At the DFT (PBEsol) level, SrZnInGe2 (space group Imm2) shows a bulk modulus B_0 of 56 GPa.
At the DFT (PBEsol) level, NaMgBN2 (space group I-4m2) shows a bulk modulus B_0 of 71 GPa.
According to DFT (PBEsol), ordered HgSe0.2Te0.8 (space group I-4m2) has a bulk modulus B_0 of 44 GPa.
At the DFT (r2SCAN) level, TaRhPt2 (space group P4/mmm) shows a bulk modulus B_0 of 289 GPa.
At the DFT (PBEsol) level, CoNi3Mn4 (space group Im-3m) shows a bulk modulus B_0 of 180 GPa.
At the HSE12s level, Zr2NiZn (space group P4/mmm) shows a bulk modulus B_0 of 124 GPa.
At the DFT (PBEsol) level, LiRh6Si4 (space group P-6m2) shows a bulk modulus B_0 of 206 GPa.
At the MACE-MPA-0 (machine-learned potential) level, YAgOS (space group R-3m) shows a bulk modulus B_0 of 80 GPa.
At the hybrid DFT (HSE06) level, W2CoNi (space group Pmm2) shows a bulk modulus B_0 of 303 GPa.
According to DFT (PBEsol), half-Heusler ZrPdGe has a bulk modulus B_0 of 145 GPa.
At the MACE-MPA-0 (machine-learned potential) level, Fe3Pt6Mn2Ni (space group C2/m) (remark: not the ground state) shows a bulk modulus B_0 of 191 GPa.
At the DFT (PBEsol) level, AgInGeTe2S2 (space group C2) shows a bulk modulus B_0 of 29 GPa.